DFT results

BeCd3Te2Se2 (Cmm2)
functional: GGA-PBEsol
remark: doubtful
ε$_s$: 11.3

AuSrAs (P-6m2)
functional: WC
electronic density of states near the Fermi level (within about 0.2 eV): 0.095 states/eV per atom

ordered In$_{0.2}$Ga$_{0.4}$Al$_{0.4}$N (I4mm), neutral Al antisite on the Ga site (Al$_{Ga}$) (6-fold site), supercell of 50 atoms
functional: DFT-LDA
calculated maximum gap around the Fermi energy: 0.299 eV
calculated E$_{LUMO}$ − E$_{HOMO}$: 0.299 eV

InNi$_3$ (P6$_3$/mmc), Pd-on-Ni substitution (Pd$_{Ni}$), 1 of 18 replaced
functional: vdW-DF-C09
remark: doubtful
total spin moment per cell: 2.64 Bohr magnetons

GaNi$_2$La (R-3m), (11-20) surface plane, 12.4-Å-thick slab
functional: r²SCAN
surface formation energy: 1.35 J m-2

alpha-quartz GeO$_2$ (P3$_1$21), vanadium-on-Ge substitution, 1 of 9 replaced
functional: r²SCAN
ΔE$_{sub}$: -1.86 eV

Hf$_8$CN$_4$ (R-3m), S-on-N substitution (S$_{N}$) (site 2 of 2), 1 of 8 replaced
functional: HSE
ΔE$_{sub}$: 1.99 eV

cation-ordered rock-salt NbLi$_3$O$_4$, Zn-on-Nb substitution (Zn$_{Nb}$), 1 of 4 replaced
functional: SevenNet-0+D3(BJ) (machine-learned potential)
ΔE$_{sub}$: 9.94 eV